First-principles data

crystal; space group; functional; remark; ΔEf [eV atom⁻¹]
Cr3Co5; Cmmm; RPA@PBEsol; doubtful: it includes the strain energy of another functional's geometry; 0.16